We ran r²SCAN on In7P4As3 (space group R3m, no. 160) and found that its volume is 26.9 Å³/atom.
We ran HSE on YLuSc2O6 (space group P-3m1, no. 164) and found that its theoretical band gap is 4.86 eV.
We ran r²SCAN on Hg3ZnS2Se2 (space group P3m1, no. 156) (remark: doubtful) and found that its volume is 26.1 Å³/atom.
When HSF (space group P212121) is calculated with r2SCAN+D3(BJ) (remark: doubtful: it relaxed to a cell whose proportions differ from the given one's by over 8%), the theoretical smallest direct gap is 2.641 eV.
We ran GGA-PBEsol on RuCu4Ni (space group Amm2, no. 38) and found that its volume is 11.6 Å³/atom.
We ran r2SCAN+rVV10 on Cs2Pb2AsP (space group R3m, no. 160) and found that its theoretical smallest direct gap is 0.863 eV.
When InSnCrF6 (space group P3, no. 143) is calculated with rVV10, the bulk modulus is 23 GPa.
We ran GGA-PBEsol on Sr2LiCuP2 (space group Pmm2, no. 25) and found that its formation energy is -0.87 eV/atom.
When Ta3VCo2 (space group Fmm2, no. 42) (+0.5% uniaxial strain along [001]) is calculated with LDA, the density of states within about 0.2 eV of the Fermi level is 0.932 states/eV per atom.
We ran GGA-PBEsol on Hf3Si3N8 (space group R3, no. 146) (+4.5% biaxial strain in the (0001) plane) and found that its volume is 12.3 Å³/atom.
When Yb4SiSe3 (space group I4/mmm, no. 139) is calculated with GGA-PBEsol (remark: doubtful), the formation energy is -1.55 eV/atom.
We ran MACE-MPA-0 (machine-learned potential) on Zr4PtCu (space group I422, no. 97) (+1% biaxial strain in the (100) plane) and found that its energy relative to the unstrained cell is 1.370 meV/atom and its mean in-plane stress, positive in tension is 1.069 GPa.
When MnFeZrGe2 (space group I-4m2, no. 119) is calculated with CHGNet 0.3.0 (machine-learned potential), the volume is 15.3 Å³/atom.
We ran SevenNet-0 (machine-learned potential) on Pb2GeS3 (space group Amm2) and found that its volume is 25.5 Å³/atom.
When MnCo4Ge6 (space group I-42m) is calculated with HSE, the theoretical band gap is 0.00 eV.
When Sr3BiO6 (space group R-3, no. 148) (+1% uniaxial strain along [0001]) is calculated with GGA-PBEsol, the energy relative to the unstrained cell is 0.349 meV/atom and the uniaxial stress, positive in tension is 0.882 GPa.